Simulation summary

| Compound | System | Functional | Remark | C_Q(⁷¹Ga) [MHz] |
|---|---|---|---|---|
| a-InGaZnO4 (cooling rate 270 K/ps) | Ga atom (bonded to 5 O at 1.92 to 1.98 Å), non-defective cell, melt-quench realization 7 | HSE06 on r²SCAN geometries | such values missed their lab check; a learned potential made the glass | 13.7 |